Simulation summary

* ZrAsPS6 (Pm): PET-OMAD-S (machine-learned potential) shear modulus (Hill average) 10.10 GPa, Young's modulus (Hill average) 25.48 GPa, highest zone-centre vibration of the computed cell 629.2 cm⁻¹, energy of mixing from ZrP2S6 and ZrAs2S6 in the P42/m structure 1.732 meV/atom, Poisson's ratio (Hill average) 0.261, longitudinal speed of sound in a polycrystal 3.323 km/s
* In3PAsSb (Cm): PET-MAD-S 1.6 (machine-learned potential) shear modulus (Hill average) 24.22 GPa, Young's modulus (Hill average) 63.16 GPa, Poisson's ratio (Hill average) 0.304, Vickers hardness (empirical estimate) 3.657 GPa, longitudinal speed of sound in a polycrystal 3.997 km/s, transverse speed of sound in a polycrystal 2.122 km/s
* HfHgO3 (R32, rhombohedral): MACE-MPA-0 (machine-learned potential) shear modulus (Hill average) 27.25 GPa, Young's modulus (Hill average) 68.27 GPa, elastic constant C11 152.8 GPa, elastic constant C12 86.79 GPa, elastic constant C13 -14.18 GPa, elastic constant C33 69.74 GPa
* AuGaAl (P4mm, tetragonal): MACE-MPA-0 (machine-learned potential) shear modulus (Hill average) 10.78 GPa, Young's modulus (Hill average) 30.75 GPa, elastic constant C11 66.79 GPa, elastic constant C12 63.43 GPa, elastic constant C13 70.82 GPa, elastic constant C33 120.2 GPa
* Ga6N5As (P3m1, trigonal): GFN1-xTB (tight binding) shear modulus (Hill average) 37.95 GPa, Young's modulus (Hill average) 98.96 GPa, elastic constant C11 141.6 GPa, elastic constant C12 54.78 GPa, elastic constant C13 48.87 GPa, elastic constant C33 169.9 GPa
* K5Sr2As3 (I4/mmm, tetragonal): GGA-PBEsol shear modulus (Hill average) 12.00 GPa, Young's modulus (Hill average) 30.10 GPa, elastic constant C11 37.36 GPa, elastic constant C12 16.42 GPa, elastic constant C13 11.36 GPa
* Al3Co (Pm-3m, cubic): EAM (force field) shear modulus (Hill average) 45.98 GPa, Young's modulus (Hill average) 119.8 GPa, highest zone-centre vibration of the computed cell 309.2 cm⁻¹, energy of mixing from Al and Co in the Fm-3m structure -13.18 meV/atom, Poisson's ratio (Hill average) 0.303, longitudinal speed of sound in a polycrystal 6.522 km/s
* Ga4AsN3 (P-43m): GGA-PBEsol shear modulus (Hill average) 72.84 GPa, Young's modulus (Hill average) 185.5 GPa, energy of mixing from GaAs and GaN in the F-43m structure 290.8 meV/atom
* MgZnCl4 (C2/m, monoclinic): DFT-LDA shear modulus (Hill average) 15.33 GPa, Young's modulus (Hill average) 39.16 GPa
* In2Ga3PAs4 (R3m, rhombohedral): GGA-PBEsol shear modulus (Hill average) 35.36 GPa, Young's modulus (Hill average) 89.72 GPa, elastic constant C11 116.5 GPa, elastic constant C12 40.97 GPa, elastic constant C13 34.12 GPa, elastic constant C33 129.9 GPa
* Ti2CoCuSb2 (R3m, rhombohedral): GGA-PBEsol shear modulus (Hill average) 56.50 GPa, Young's modulus (Hill average) 148.3 GPa, elastic constant C11 204.2 GPa, elastic constant C12 97.06 GPa, elastic constant C13 92.89 GPa, elastic constant C33 209.3 GPa
* La2HfZrO7 (Imma, orthorhombic): MACE-MPA-0 (machine-learned potential) shear modulus (Hill average) 84.52 GPa, Young's modulus (Hill average) 217.0 GPa, highest zone-centre vibration of the computed cell 717.5 cm⁻¹, energy of mixing from La2Zr2O7 and La2Hf2O7 in the Fd-3m structure -0.824 meV/atom, Poisson's ratio (Hill average) 0.284, longitudinal speed of sound in a polycrystal 6.387 km/s